First-principles data

When the gas-phase dissociative ionization e⁻ + Zr(OMe)4(OH2) → Zr(OMe)4 + H2O⁺ + 2 e⁻ is calculated with B2GP-PLYP-D3(BJ)//ωB97X-D3(BJ) (remark: not checked against measurements), the thermochemical threshold energy at 0 K is 12.85 eV.
When electron ionization of gaseous GaCl₂(OH) with neutral loss of GaCl₂ to leave OH⁺ and 2 free electrons is calculated with PBE0-D3(BJ)//ωB97X-D3(BJ) (remark: not checked against measurements), the thermochemical threshold energy at 0 K is 17.01 eV.
When the gas-phase dissociative electron attachment e⁻ + CF3CH2CH3 → CF3 + C2H5⁻ (parent molecule: 1,1,1-trifluoropropane) is calculated with CCSD(T)//ωB97X-D3(BJ) (remark: not checked against measurements), the thermochemical threshold energy at 0 K is 4.57 eV.
When the electron-attachment-induced cleavage of vapor-phase TaCl₄(OCH₂CF₃) into neutral TaCl₃(OCH₂CF₃) and the atomic chlorine anion is calculated with PBE0-D3(BJ)//ωB97X-D3(BJ) (remark: not checked against measurements), the thermochemical threshold energy at 0 K is 0.35 eV.
We ran CCSD(T)//ωB97X-D3(BJ) on the gas-phase ion-pair formation e⁻ + MgMe(NH2) → Mg(NH2)⁺ + CH3⁻ + e⁻ (remark: not checked against measurements) and found that its thermochemical threshold energy at 0 K is 9.78 eV.
When ZnH⁻ formation through loss of neutral NH₂ in DEA to gaseous ZnH(NH₂) is calculated with CCSD(T)//ωB97X-D3(BJ) (remark: not checked against measurements), the thermochemical threshold energy at 0 K is 2.89 eV.
When the appearance of Br⁺ from gaseous SiFBrI₂ under electron impact (co-products: SiFI₂ + 2 e⁻) is calculated with B2GP-PLYP-D3(BJ)//ωB97X-D3(BJ) (remark: not checked against measurements), the thermochemical threshold energy at 0 K is 15.41 eV.
When the gas-phase dissociative ionization e⁻ + GeMe2Br → GeMeBr + CH3⁺ + 2 e⁻ is calculated with CCSD(T)//ωB97X-D3(BJ) (remark: not checked against measurements), the thermochemical threshold energy at 0 K is 11.51 eV.
When the gas-phase dissociative ionization e⁻ + BMe3(OH2) → BMe2(OH2) + CH3⁺ + 2 e⁻ is calculated with r2SCAN-D4//ωB97X-D3(BJ) (remark: not checked against measurements), the thermochemical threshold energy at 0 K is 14.06 eV.
We ran B2GP-PLYP-D3(BJ)//ωB97X-D3(BJ) on electron ionization of gaseous SnH(OH)₃ with neutral loss of SnH(OH)₂ to leave OH⁺ and 2 free electrons (remark: not checked against measurements) and found that its thermochemical threshold energy at 0 K is 16.82 eV.
When the gas-phase electron-impact dissociative ionization e + ZnH(SH) → ZnH⁺ + SH + 2e is calculated with r2SCAN-D4//ωB97X-D3(BJ) (remark: not checked against measurements), the thermochemical threshold energy at 0 K is 11.71 eV.
When the gas-phase dissociative electron attachment e⁻ + ZnCl(dmp) → Zn(dmp) + Cl⁻ (dmp: 3-dimethylaminopropyl) is calculated with ωB97M-V//ωB97X-D3(BJ) (remark: not checked against measurements), the thermochemical threshold energy at 0 K is 1.36 eV.
When the gas-phase dissociative ionization e⁻ + Sb(iPr)Cl2 → SbCl2 + iPr⁺ + 2 e⁻ is calculated with ωB97M-V//ωB97X-D3(BJ) (remark: not checked against measurements), the thermochemical threshold energy at 0 K is 9.52 eV.
We ran r2SCAN-D4//ωB97X-D3(BJ) on the gas-phase dissociative ionization e⁻ + IrCp(CO)(PF3) → Ir(CO)(PF3)⁺ + Cp + 2 e⁻ (remark: not checked against measurements) and found that its thermochemical threshold energy at 0 K is 12.31 eV.
We ran B2GP-PLYP-D3(BJ)//ωB97X-D3(BJ) on the gas-phase dissociative ionization e⁻ + MoF5 → MoF4 + F⁺ + 2 e⁻ (remark: not checked against measurements) and found that its thermochemical threshold energy at 0 K is 21.38 eV.
We ran ωB97M-V//ωB97X-D3(BJ) on SiH₂⁺ formation from gas-phase Si(O)H₂ (e⁻ + Si(O)H₂ → SiH₂⁺ + O + 2e⁻) (remark: not checked against measurements) and found that its thermochemical threshold energy at 0 K is 15.24 eV.
We ran CCSD(T)//ωB97X-D3(BJ) on the process e⁻ + HNCO → CO + NH⁻ (dissociative attachment, gas phase) (parent molecule: isocyanic acid) (remark: not checked against measurements) and found that its thermochemical threshold energy at 0 K is 3.32 eV.
When the gas-phase dissociative electron attachment e⁻ + PCl2(OtBu) → PCl(OtBu) + Cl⁻ is calculated with B2GP-PLYP-D3(BJ)//ωB97X-D3(BJ) (remark: not checked against measurements), the thermochemical threshold energy at 0 K is -0.12 eV.
We ran B2GP-PLYP-D3(BJ)//ωB97X-D3(BJ) on the gas-phase ion-pair formation e⁻ + Zr(OEt) → Zr⁺ + OEt⁻ + e⁻ (remark: not checked against measurements; spin-contaminated; an atom's spin-orbit lowering may be too small) and found that its thermochemical threshold energy at 0 K is 9.75 eV.
When AlH₂(C₂H₄)⁺ formation from gas-phase AlH₃(C₂H₄) (e⁻ + AlH₃(C₂H₄) → AlH₂(C₂H₄)⁺ + H + 2e⁻) is calculated with PBE0-D3(BJ)//ωB97X-D3(BJ) (remark: not checked against measurements), the thermochemical threshold energy at 0 K is 9.54 eV.
When the appearance of Cl⁺ from gaseous SiCl₃(O₂CH) under electron impact (co-products: SiCl₂(O₂CH) + 2 e⁻) is calculated with r2SCAN-D4//ωB97X-D3(BJ) (remark: not checked against measurements), the thermochemical threshold energy at 0 K is 17.65 eV.
We ran PBE0-D3(BJ)//ωB97X-D3(BJ) on the appearance of Cl⁺ from gaseous C₂F₃Cl under electron impact (co-products: C₂F₃ + 2 e⁻) (parent molecule: chlorotrifluoroethylene) and found that its thermochemical threshold energy at 0 K is 17.11 eV.
We ran r2SCAN-D4//ωB97X-D3(BJ) on the gas-phase ion-pair formation e⁻ + ZrCl3(O2CH) → ZrCl3⁺ + O2CH⁻ + e⁻ (remark: not checked against measurements) and found that its thermochemical threshold energy at 0 K is 9.57 eV.
We ran B2GP-PLYP-D3(BJ)//ωB97X-D3(BJ) on the gas-phase dissociative ionization e⁻ + Ta(NEtMe) → Ta + NEtMe⁺ (rearranged) + 2 e⁻ (remark: not checked against measurements; spin-contaminated; an atom's spin-orbit lowering may be too small) and found that its thermochemical threshold energy at 0 K is 8.75 eV.
We ran PBE0-D3(BJ)//ωB97X-D3(BJ) on O⁻ formation from gaseous PbOF₂ by electron-induced ion-pair dissociation, leaving PbF₂⁺ (remark: not checked against measurements) and found that its thermochemical threshold energy at 0 K is 10.36 eV.
We ran B2GP-PLYP-D3(BJ)//ωB97X-D3(BJ) on the gas-phase dissociative electron attachment e⁻ + ZnH(OSiMe3) → Zn(OSiMe3) + H⁻ (remark: not checked against measurements) and found that its thermochemical threshold energy at 0 K is 2.89 eV.
We ran B2GP-PLYP-D3(BJ)//ωB97X-D3(BJ) on the gas-phase dissociative ionization e⁻ + InH2(NMe3) → InH2 + NMe3⁺ + 2 e⁻ (remark: not checked against measurements) and found that its thermochemical threshold energy at 0 K is 8.54 eV.
We ran r2SCAN-D4//ωB97X-D3(BJ) on ZrF₃(OH₂)⁺ formation from gas-phase ZrF₄(OH₂) (e⁻ + ZrF₄(OH₂) → ZrF₃(OH₂)⁺ + F + 2e⁻) (remark: not checked against measurements) and found that its thermochemical threshold energy at 0 K is 12.97 eV.
We ran r2SCAN-D4//ωB97X-D3(BJ) on the gas-phase dissociative electron attachment e⁻ + AlMe(CF3) → AlMe + CF3⁻ (remark: not checked against measurements) and found that its thermochemical threshold energy at 0 K is 0.46 eV.
We ran B2GP-PLYP-D3(BJ)//ωB97X-D3(BJ) on F⁻ formation from gas-phase IF by electron attachment with loss of atomic I (remark: not checked against measurements) and found that its thermochemical threshold energy at 0 K is -0.76 eV.
We ran B2GP-PLYP-D3(BJ)//ωB97X-D3(BJ) on the gas-phase dissociative electron attachment e⁻ + ZnH(SMe) → Zn(SMe) + H⁻ (remark: not checked against measurements) and found that its thermochemical threshold energy at 0 K is 2.70 eV.
When the reaction PtOF₂(g) + e⁻ → PtOF⁻(g) + F(g) is calculated with CCSD(T)//ωB97X-D3(BJ) (remark: not checked against measurements), the thermochemical threshold energy at 0 K is -1.04 eV.